* amorphous SiO$_{2}$ with 4.1 OH/nm², dimethylbis(methylcyclopentadienyl)hafnium adsorbed on a full inhibitor layer of (dimethylamino)trimethylsilane (bound by SiMe3(NMe2) + H* → SiC3H9* + C2H7N; 2.8 per nm²), 1.45 nm² cell: HSE06-D3(BJ)//r2SCAN+rVV10 (remark: not checked against measurements; one patch of a glass that a learned potential made; the slab has a lower form) E$_{ads}$ of the molecule (negative = bound) -0.72 eV
* amorphous Si3N4 with 4.3 NH2 and 4.3 NH per nm², WF6 adsorbed, 1.16 nm² cell: ωB97M-V//r2SCAN+rVV10 (remark: not checked against measurements; one patch of a glass that a learned potential made; the adsorbed molecule has a nearly broken bond; the slab has a lower form) E$_{ads}$ of the molecule (negative = bound) -1.33 eV